Calculated properties

Compound & Symmetry & Case & Method & Remark & Result \\
\hline
Al4CuIr & C2/m & - & MACE-MPA-0 (machine-learned potential) & - & atomic volume 14.2 Å³/atom \\
K2LiNaSe4Zn2 & C222 & - & WC & - & atomic volume 23.6 Å³/atom \\
Cu2GeMgSe2Te2 & Fmm2 & - & HSE06 & - & theoretical bandgap energy 0.93 eV \\
Mg3SSe2 & Immm & (001) plane strained biaxially by +2% & r²SCAN & - & maximum distance from Se to its first-shell neighbors 2.762 angstrom; strain perpendicular to the (001) plane -0.988 % \\
S2Se4Sn2Zr & P3m1 & - & PET-OMat-S+D3(BJ) (machine-learned potential) & - & atomic volume 24.4 Å³/atom \\
AgMgRbTe2 & I-4m2 & uniaxially strained by +1% along [001] & GGA-PBEsol & - & atomic volume 30.9 Å³/atom \\
Hf3Ru4Si & Im-3m & - & r²SCAN & - & formation energy -0.85 eV/atom \\
As2S3Sb2Se3 & R3m & - & PET-OMAD-S+D3(BJ) (machine-learned potential) & - & bulk modulus 47 GPa \\
As2O6Sr & C2/m & in the SrV2O6 lattice & GGA-PBEsol & - & theoretical bandgap energy 1.94 eV \\
Al3Co2Ni & P4/mmm & - & PET-OMat-S (machine-learned potential) & - & atomic volume 11.8 Å³/atom \\
F6Tl2V & Fm-3m & uniaxially strained by +1.6% along [111] & GGA-PBEsol & without LO-TO splitting & highest Γ-point phonon frequency 580 cm-1 \\
Ba2MgP2 & Cmc21 & - & GGA-PBEsol & - & lowest optical-branch frequency at the BZ center (negative for an imaginary mode) 60.74 cm-1 \\